interstitial O near the a-HfO₂/a-InGaZn₄O₇ interface (depth of 1.2 Å in amorphous HfO₂ from interface 1, 2 O neighbor(s) in charge state +2, 2 Hf and 1 Zn neighbor(s) in charge state -2) was studied in TASK (remark: one site in one model; one charge is only metastable; the glass itself may hold the carrier; the defect moves or rebonds away from this site; the same calculation in HSE06 missed its lab check), where its E(+1/0) − EV, with EV of amorphous InGaZn₄O₇ equals -0.28 eV.
Within HISS, oxygen vacancy near the a-Al₂O₃/a-InGaZn₄O₇ interface (3.0 Å from interface 1 in a-Al₂O₃, coordinated by 3 Al) (remark: one site in one model; one charge is only metastable; the defect moves or rebonds away from this site; not converged with the cell's size; a lower structure may be missing; the same calculation in HSE06 missed its lab check) is found to have an E(+2/0) − EV, with EV of amorphous InGaZn₄O₇ of 4.42 eV.